Computed values

CH2F2 on Si(111) whose top Si atoms each carry one H (coverage 0.87 per nm², intact) was studied in r2SCAN+rVV10, where its smallest interatomic distance between non-bonded adsorbate C and surface H atoms equals 2.85 Å, its largest change in C-F bond length on adsorption equals 0.004 Å and its largest change in C-H bond length on adsorption equals 0.001 Å.